DFT results

Formula; Space group; System; Method; Distance from P to its nearest atom (at the core, charge 0) [Å]; Löwdin charge of P (at the core, charge 0) [e]; Distance of its best site from the core's centre (charge 0) [Å]; Excess Voronoi volume of its best site in the clean core (charge 0) [%]
gallium antimonide; F-43m, cubic; P substituting for Sb at the Sb core of a 30° Shockley partial, Burgers vector 1/6⟨112⟩, line along ⟨110⟩, glide plane (111), core structure: glide set, with its core atoms paired along the line, one defect per 17.3 Å of line; r2SCAN; 2.39; -0.04; 4.8; -4.3